Simulation summary

With HSE06, we obtain for the Mg-Nb pair (Mg<sub>Zr</sub>–Nb<sub>Zr</sub>) in monoclinic O<sub>2</sub>Zr (charge -2, spin 1/2, about C1 symmetry, nucleus: Nb with 7 O at 1.99 to 2.28 Å, part of the defect and with the most spin) (remark: not checked against measurements) a ⁹³Nb quadrupolar coupling constant (C<sub>Q</sub>) of 127 MHz and an asymmetry of the EFG tensor of 0.70.